First-principles data

1. amorphous Al2O3 with 7.2 OH per 100 Å² of surface, hexanethiol adsorbed, A = 1.11 nm² per cell: r2SCAN+rVV10 (remark: crowded by its periodic images; one patch of a glass that a learned potential made; the slab has a lower form) d_min(S_molecule–Al_surface) 2.56 Å, adsorbate net charge from Bader analysis 0.02 e